At the r²SCAN level, PtSi4C4Sn in #156 (+1.5% equibiaxial strain in (11-20)) shows a theoretical E_g of 0.00 eV.